1. AlNO4 (space group P21): DFT (r2SCAN) formation energy from the elements -1.06 eV atom⁻¹